First-principles data

- Hf(OEt)4 adsorbed on Si(100)-(2×1), with one Cl on each dimer atom, coverage 0.42 per nm², reacted: HfC8H20O4Cl2 (with Cl2 from the surface, on Si): rev-vdW-DF2//r²SCAN+rVV10 (remark: not checked against measurements; counts from the monomer, though the vapour can be largely dimers; other products may be lower) adsorption energy with surface reaction, referenced to the gas-phase molecule (exothermic negative) -1.10 eV